| Crystal | Space group | Functional | ε<sub>2</sub>^inter(0.5 eV) | ε<sub>2</sub>^inter(0.75 eV) | ε<sub>2</sub>^inter(1 eV) | ε<sub>2</sub>^inter(1.25 eV) | ε<sub>2</sub>^inter(1.5 eV) | ε<sub>2</sub>^inter(2 eV) |
|---|---|---|---|---|---|---|---|---|
| intermetallic Mn<sub>4</sub>FeRh<sub>5</sub> | P4/mmm, No. 123 | r²SCAN | 56 | 22 | 16 | 23 | 29 | 22 |
| intermetallic Mg<sub>5</sub>HfIn<sub>6</sub> | Immm, No. 71 | r²SCAN | 95 | 72 | 59 | 44 | 37 | 27 |